DFT results

DFT-PBEsol run on orthorhombic In7N2PAs4 (No. 44), neutral phosphorus interstitial, 28-atom supercell, elemental reference states finished: formation energy E_f = 0.6 eV
DFT-HSE06 run on tetragonal Ag4CuAuV2Te8 (No. 119) finished: calculated bandgap energy = 1.2 eV
DFT-r2SCAN run on MgTiAu4, (010) thin film, approximately 9 Å in thickness, {001}-oriented in the parent tetragonal frame, copper in place of the outermost gold finished: near-Fermi-level density of states (DOS, window half-width ≈ 0.2 eV) = 0.504 states/eV per atom, spin polarization P close to the Fermi level = 49.28 %, largest local magnetic moment (spin contribution) = 0.890 Bohr magnetons
r2SCAN+D3(BJ) run on Cu2HgSiS4 (Pmn21) finished: calculated maximum bandgap in the neighbourhood of the Fermi energy = 0.759 eV, calculated highest occupied to lowest unoccupied eigenvalue gap = 0.759 eV
r2SCAN+D3(BJ) run on zircon LuVO4, substitutional iridium impurity at the vanadium site, 1 out of 6 finished: energy of substitution = 9.1 eV
rev-vdW-DF2 run on rhombohedral HfTaC2 (No. 166), neutral hafnium vacancy, supercell size: 28 atoms finished: near-Fermi-level density of states (DOS, window half-width ≈ 0.4 eV) = 0.209 states/eV per atom
MVS run on Pd8SbTe2, (100) film, about 7 Å thick (on the ordered crystal's own axes) finished: near-Fermi-level density of states (DOS, window half-width ≈ 0.2 eV) = 0.334 states/eV per atom
HISS+SOC run on Ga3AlAs3Sb (R3m), neutral Sb-on-As antisite (site 2 of 6), 48-atom cell finished: calculated maximum bandgap in the neighbourhood of the Fermi energy = 0.534 eV, calculated highest occupied to lowest unoccupied eigenvalue gap = 0.534 eV
DFT-PBEsol run on SnGe2SiSe8 (P2), Sb substituting for Se (next to 1 Si and 1 Sn), 1 in 16 (remark: doubtful: the moment doesn't fit the electron count, so bands are partly filled on this k-mesh) finished: net μ_spin per cell = 0.889 Bohr magnetons, largest local magnetic moment (spin contribution) = 0.224 Bohr magnetons
DFT-PBEsol run on Y3Sc2InN6 (Pmm2) (remark: doubtful) finished: electron band mass = 0.21 mₑ
DFT-HSE06 run on orthorhombic Rb2CuTaSe4 (No. 70) finished: calculated Eg (direct) = 3.074 eV
DFT-r2SCAN run on orthorhombic YSc2RhAl3Si2 (No. 38), neutral antisite yttrium on the aluminum sublattice (site 2 of 2), supercell size: 36 atoms finished: near-Fermi-level density of states (DOS, window half-width ≈ 0.4 eV) = 0.379 states/eV per atom